Calculated properties

When Ru2TaMg (Fm-3m) is calculated with r²SCAN, the formation enthalpy is -0.4 eV/atom.

We ran PBEsol on Mo3NbTi4N4 (I4mm) and found that its formation enthalpy is -1.2 eV/atom.

We ran r2SCAN-L on Hf2ScN2 (Immm) (remark: doubtful: it includes the strain energy of another functional's geometry) and found that its formation enthalpy is -1.6 eV/atom.

When ZnAu3 (P4/mmm) is calculated with LDA, the formation enthalpy is -0.1 eV/atom.

We ran PBEsol on AlNb2Hf (P4/mmm) and found that its formation enthalpy is -0.1 eV/atom.

When Hg2Ag4Si2Te5Se3 (P1) is calculated with MACE-MPA-0 (machine-learned potential), the formation enthalpy is -0.2 eV/atom.

When Al2Ag6Ca3Sr (R3m) is calculated with N12, the formation enthalpy is -0.2 eV/atom.

When ZnAuZr2 (P4mm) is calculated with HSE06 (remark: doubtful: it includes the strain energy of another functional's geometry), the formation enthalpy is -0.4 eV/atom.

We ran r2SCAN-L on HfZrMo4 (F-43m) and found that its formation enthalpy is -0.2 eV/atom.

When CsNaZnO2 (C2/c) is calculated with MACE-MPA-0 (machine-learned potential), the formation enthalpy is -1.4 eV/atom.

We ran SG4 on InSBr (P3m1) (remark: doubtful: it includes the strain energy of another functional's geometry) and found that its formation enthalpy is -0.7 eV/atom.

We ran HSE06 on Al7CuBa2 (P-4m2) and found that its formation enthalpy is -0.2 eV/atom.